First-principles data

[r2SCAN+rVV10] NdRbTe4 [P4/nbm], evaluated at temperature T = 300 K: lattice thermal conductivity (a) = 1.6 W/(m K), lattice thermal conductivity (b) = 1.6 W/(m K), lattice thermal conductivity (c) = 0.61 W/(m K)